When SnB2ZrS3O3 (P1) is calculated with r²SCAN, the electron effective mass is 1.83 m_e.
When AlSiSe (R-3m) is calculated with r2SCAN+rVV10, the electron effective mass is 0.67 m_e.
When SrZn<sub>2</sub>F<sub>6</sub> (P-31m) is calculated with r²SCAN, the electron effective mass is 0.53 m_e.
We ran PBEsol on In2Ga2AlP5 (Imm2) and found that its electron effective mass is 0.12 m_e.
We ran HSE06+D3(BJ) on GaAsSiSe (P3m1) and found that its electron effective mass is 0.36 m_e.
When Na<sub>2</sub>B<sub>2</sub>ZrO<sub>6</sub> (R-3m) is calculated with PBEsol, the electron effective mass is 0.73 m_e.
We ran PBEsol on Sr6Bi3I2Br (C2/m) and found that its electron effective mass is 0.15 m_e.
We ran r²SCAN on Rb<sub>3</sub>SbSe<sub>4</sub> (I-43m) (remark: doubtful) and found that its electron effective mass is 0.79 m_e.
We ran HLE17 on Cs<sub>2</sub>HgGeSe<sub>4</sub> (I-4) and found that its electron effective mass is 0.60 m_e.
We ran r²SCAN on GeHfO<sub>3</sub> (R3m) and found that its electron effective mass is 0.65 m_e.
When AlGaTe2 (Cm) is calculated with r2SCAN+D3(BJ) (remark: doubtful), the electron effective mass is 0.27 m_e.
We ran TASK on LiLaYC<sub>3</sub>O<sub>9</sub>F (P3m1) (remark: doubtful) and found that its electron effective mass is 3.00 m_e.
We ran PBEsol on Ag<sub>3</sub>Al<sub>2</sub>GaS<sub>6</sub> (P31m) (remark: doubtful) and found that its electron effective mass is 0.37 m_e.
When Tl2PdHgCl6 (C2/m) is calculated with LDA (remark: doubtful), the electron effective mass is 0.74 m_e.
When Ba<sub>4</sub>Te<sub>3</sub>O (Pm-3m) is calculated with HSE06, the electron effective mass is 0.38 m_e.
When Rb2PtF4Cl2 (I4/mmm) is calculated with r²SCAN, the electron effective mass is 0.77 m_e.
When Be<sub>3</sub>Hg<sub>2</sub>ZnS<sub>6</sub> (P3m1) is calculated with r²SCAN, the electron effective mass is 0.26 m_e.
When CaMgSe2 (R3m) is calculated with TASK, the electron effective mass is 0.73 m_e.
When Ag<sub>3</sub>In<sub>2</sub>I<sub>5</sub> (C2/m) is calculated with PBEsol (remark: doubtful), the electron effective mass is 0.34 m_e.
When Ba2La2Ag2SeS5 (Cm) is calculated with r2SCAN+D4, the electron effective mass is 0.50 m_e.
When thallium lead triiodide (R-3) is calculated with r²SCAN (remark: doubtful), the electron effective mass is 0.62 m_e.
We ran HSE06 on ordered ZnS<sub>0.6</sub>Se<sub>0.2</sub>Te<sub>0.2</sub> (Imm2) and found that its electron effective mass is 0.17 m_e.
We ran r²SCAN on ordered Cs<sub>0.5</sub>Rb<sub>0.5</sub>PbI<sub>3</sub> (Pmn2<sub>1</sub>) and found that its electron effective mass is 0.55 m_e.
When K<sub>2</sub>BaW<sub>2</sub>O<sub>8</sub> (R-3m) is calculated with r2SCAN-L (remark: doubtful), the electron effective mass is 2.54 m_e.